Computed values

compound; space group; system; method; remark; result
Mo3WN4; P63mc, hexagonal; (0001)-plane biaxial strain: +1%; r2SCAN; -; out-of-plane strain normal to (0001) -0.640 %
Ga2In2SbAs3; R3m, rhombohedral; -; B3LYP; -; calculated band-gap energy 0.00 eV
hexagonal lanthanum(III) chloride; P63/m, hexagonal; (0001)-plane biaxial strain: -1.6%; PBE; -; mean atomic volume 26.9 Å³ per atom
Tl5Te3; I4/mcm, tetragonal; +2% (100) biaxial strain, out-of-plane dimension fixed; PBEsol; -; "density of states within about 0.4 eV of the Fermi energy 0.350 states/eV per atom; average in-plane stress (tensile positive) 1.324 GPa"
TiSiO4; Imm2; at 7.5 GPa; LDA; -; calculated minimum vertical band gap 3.716 eV
LaNbSe4; P-4m2; on the lattice of YNbSe4; PBEsol; doubtful; density of states within about 0.2 eV of the Fermi energy 0.323 states/eV per atom
Si8C5Ge3; Cm, monoclinic; -; PW91; -; density of states within about 0.4 eV of the Fermi energy 0.105 states/eV per atom
InCdScO4; R3m, rhombohedral; under 7.5 GPa pressure; PBEsol; -; "lowest zone-center optical phonon frequency (negative if imaginary) 48.93 cm⁻¹; orientationally averaged electronic relative permittivity εr,∞ 4.873; static refractive index n(0) averaged over directions 2.207"
TaTiC2; P2/m, monoclinic; uniaxial strain ε = -0.75% along [001]; PET-OMAD-S (machine-learned potential); -; mean atomic volume 10.4 Å³ per atom
GaB2N2P; Cm, monoclinic; -; rVV10; without LO-TO splitting; maximum zone-center phonon frequency (no LO-TO splitting) 1142 cm⁻¹
Sb4NBr; P3m1; -; PBE; -; calculated band-gap energy 0.00 eV
In3GaSb4; Cm; -1.5% biaxial strain in the (001) plane; PBE; -; "unit-cell edge length a 15.09 Å; length of lattice vector b 4.559 Å; c-axis length 8.077 Å; density 5.460 g cm⁻³; mean nearest-neighbour (NN) spacing 2.769 Å; minimum distance from Sb to its nearest neighbors 2.678 Å"